Simulation summary

## Ruddlesden-Popper Ba₂ZrS₄ (100) surface, 7.4 Å film
HSE06@PBE results
VBM depth below vacuum: 4.91 eV

## Ruddlesden-Popper barium orthoplumbate (001) surface [No. 139], 13.4 Å film
HSE06@PBE results
VBM depth below vacuum: 4.93 eV

## fluorite-type strontium difluoride (111) surface, 9.9 Å film
DFT (PBEsol) results
VBM depth below vacuum: 7.74 eV
experiment: SrF2 (Fm-3m): ionisation energy 10.96 eV (printed as work function, Fermi energy plus half the gap)

## ZrPtSi (110) surface [No. 216], 10.8 Å film
DFT (PBE) results
VBM depth below vacuum: 3.86 eV

## ordered Mg₀.₅Cd₀.₅Te (112̄0) surface [No. 160], 4.6 Å film
HSE06 hybrid DFT results
VBM depth below vacuum: 6.15 eV

## CdNiCl₄ [No. 12], nanosheet, 2 layers
HSEsol results
VBM depth below vacuum: 8.59 eV

## boron nitride (BN) [No. 187], nanosheet, 5 layers
DFT (PBE) results
VBM depth below vacuum: 5.77 eV

## tin monocarbide (SnC) [No. 58], (001) slab, 3.5 Å film
PW91 results
VBM depth below vacuum: 4.19 eV

## tantalum(V) oxide (Ta₂O₅) [No. 65], (010) slab, 19.7 Å film
r2SCAN meta-GGA results
VBM depth below vacuum: 5.90 eV

## rocksalt yttrium(III) nitride (110) surface, 3.5 Å film
DFT-LDA results
VBM depth below vacuum: 3.10 eV

## In₃NPAs (112̄0) surface [No. 156], 6.1 Å film
DFT (PBE) results
VBM depth below vacuum: 4.89 eV

## Ge₅SiP₆ [No. 8], nanosheet, 2 layers
DFT-LDA results
VBM depth below vacuum: 5.10 eV